B1 yttrium monoselenide
functional: PET-MAD-S 1.6 (machine-learned potential)
formation energy: -2.03 eV per atom